DFT results

CoAl2, slab model of the (001) surface, about 8 Å thick, with Ru for the outermost Al
functional: PBEsol
mean distance to the nearest neighbour: 2.470 Å
height between the outermost atoms: 6.775 Å
distance from a replaced site to the nearest atom of the rest of the film: 2.504 Å

rhombohedral Al2PSb [R3m], (11-20)-oriented surface, 4.1 Å film
functional: PBE
mean distance to the nearest neighbour: 2.398 Å
distance between the film's outermost nuclei: 3.013 Å
shortest distance between two atoms: 2.309 Å